Computed values

InGaZnO4 (P2/m), interstitial N, with its cations ordered, net spin 2 μB at charge +1 and 1 μB at charge 0, in a metastable form at charge +1 / DD-r2SCAN (remark: one charge is never the lowest (negative U); such barriers missed their lab check, and real ones can be far lower) / Marcus barrier for conduction-band electron capture by the +1 charge state: 0.01 eV / ΔEb for h⁺ capture (Marcus), initial charge state 0: 0.17 eV
(Al, Ta) co-doped monoclinic HfO2 (P21/c) with 6.25% Al and 6.25% Ta on the cation sites, stress-free, one quasi-random Hf28Al2Ta2O64 cell / DFT-HSE06 (remark: not checked against measurements) / calculated E_gap (counting any defect levels): 5.3 eV
the gas-phase ion-pair formation e⁻ + Hf(O)H2 → HfH2⁺ + O⁻ + e⁻ / ωB97M-V//ωB97X-D3(BJ) (remark: not checked against measurements) / thermodynamic threshold (T = 0 K): 13.39 eV
gas-phase protolysis IrCp(CO)2 + HI → IrI(CO)2 + CpH / PW6B95-D3(BJ)//ωB97X-D3(BJ) (remark: the same calculation in ωB97M-V missed its lab check on transition metals' reaction enthalpies) / ΔH_rxn at 298 K: 76.8 kJ/mol
half-Heusler MgNiSb (F-43m), r2SCAN structure / DFT-HSE06 / mean Fermi velocity vF: 9.25 ×10⁵ m/s
180° domain wall on the (10-10) plane in wurtzite Al0.833Y0.167N, the zigzag inversion boundary IDB*, one random arrangement of 216 sites / r2SCAN on r2SCAN+rVV10 geometries (remark: not checked against measurements) / domain wall energy per unit area: 177 mJ/m² / mean domain-wall motion barrier (rigid planar wall, one step): 490 mJ/m²
diamond-cubic Ge (Fd-3m), Au on Ge's site / DFT-HSE06 (remark: an unsure finite-size correction; unreliable, as a larger cell changes the relaxation energy greatly; this method missed its lab check on levels) / average phonon energy for electron capture in charge state 0: 22 meV
Si(111) terminated with one F per outermost Si atom, etch step (*Si)SiF3 + H(g) → *Si• + SiHF3(g) (H• breaking the last Si-Si back bond; once the site has reacted with 2 F2), 1.15 nm² cell / rev-vdW-DF2//r2SCAN+rVV10 (remark: not checked against measurements; an adsorbed atom starts beneath the surface) / initial-state adsorption energy E_ads (negative values indicate binding): -0.03 eV / reaction energy ΔE = E(separated products) − E(separated reactants): -2.25 eV / energy of reaction from the isolated reactants to the adsorbed products, without desorption: -2.53 eV / product desorption energy: 0.28 eV